N on As's site next to a vacancy of Ga in zinc-blende GaAs (F-43m) (charge -2, spin 1/2, about C1 symmetry, nucleus: As with 4 Ga at 2.45 to 2.50 Å, 4.16 Å from the atom with the most spin) was studied in PBEsol on HSE06 geometries (remark: the isotropic part lacks core polarization; in a test radical the isotropic part was over 25% off the all-electron value), where its ⁷⁵As isotropic hyperfine coupling constant a_iso equals 19.4 MHz and its b(⁷⁵As) (anisotropic hf term, A∥ = a + 2b) equals 15.3 MHz.